Simulation summary

RPBE//rev-vdW-DF2 run on cleavage of one H atom from adsorbed CH3CHCHC to form CH3CCHC* and H* on the Sc/Si termination of ScSi(010) (axes chosen so that c < a < b) (remark: not checked against measurements) finished: reaction energy (each species adsorbed separately) = -0.06 eV
r2SCAN+rVV10 run on amorphous phase of TiSi2O6, reaction Si-O + H2O → Si-OH + H-O of one molecule with one Si-O bond, for one representative 1.61 Å Si–O bond, attacked Si coordinated by 4 O, leaving O by 2 Si, Si–O–Si angle 134° (remark: this method missed its lab check on reaction energies; a learned potential made the glass; other bonds change too; the search is unsure in glasses with a metal; the attacked bond doesn't fully break; counted from a lower form of the glass) finished: reaction energy (from the free gas and the empty glass, negative if favourable) = 0.26 eV